Calculated properties

| crystal | symmetry | functional | remark | highest optical phonon frequency at Γ [cm^-1] |
|---|---|---|---|---|
| ordered MgTe0.75S0.25 | Pmm2, #25 | r2SCAN+rVV10 | without LO-TO splitting | 325 |
| SnZrO4 | Cmmm, #65 | r2SCAN | without LO-TO splitting | 764 |
| CaLaCrMoO6 | Pc | r2SCAN+U | without LO-TO splitting | 755 |
| Ta2BaO6 | Pbam, #55 | HSE06 | without LO-TO splitting | 854 |